Cu5Zn2 [C2/c] by r2SCAN -> reflectance (450 nm) 61 %, reflectance (550 nm) 79 %, reflectance (633 nm) 88 %, reflectance (650 nm) 89 %
Mg2Cu5Zn [P4/mmm] by r2SCAN -> reflectance (450 nm) 39 %, reflectance (550 nm) 74 %, reflectance (633 nm) 93 %, reflectance (650 nm) 94 %